β-Ga<sub>2</sub>O<sub>3</sub>:Pb (C2/m, [Pb] = 6.3×10²⁰ cm⁻³, on 1.67% of Ga sites), periodic supercell, dopant charge state q = 0, site next to 6 O, undoped r2SCAN cell parameters, site point group m, SOC not included; TASK on r2SCAN geometries (remark: not checked against measurements; another form is close in energy, and other methods may prefer it); calculated mean energy of the majority-spin Pb s level in the gap (above the valence band edge): 2.38 eV; calculated bottom of the majority-spin Pb s level in the gap (above the valence band edge): 2.33 eV; calculated top of the majority-spin Pb s level in the gap (above the valence band edge): 2.40 eV; filling of the majority-spin Pb s level in the gap: 100 %; share on Pb of the majority-spin Pb s level in the gap: 39 %